DFT results

r2SCAN with HSE06 band edges predicts that holmium at the cadmium position (HoCd) in rhombohedral ordered Cd0.8Zn0.2S (#160) (Wyckoff position 3a (0, 0, 0)) (remark: 4f levels left out) has a trap level Et − Ev (+/0) of 2.17 eV and a donor ionization energy (+/0) of 0.03 eV.
r2SCAN+rVV10 predicts that the neutral oxygen vacancy (VO) in antiperovskite Ba3SnO (#221) (oxygen chemical potential at its upper limit) has a ΔEf without atomic relaxation of 7.12 eV.
r2SCAN+rVV10 predicts that the orthorhombic SrIn2Se4(011) surface (#70) (top layer 4 Se, then In, In and Sr, from the bulk band edges) has an E_vac − E_VBM of 6.28 eV.
HSE06 gives the trigonal CaSnTeO6(0001) surface (#163) (top layer a half-occupied layer of Ca, then 3 O, from the bulk band edges) an E_vac − E_VBM of 6.74 eV.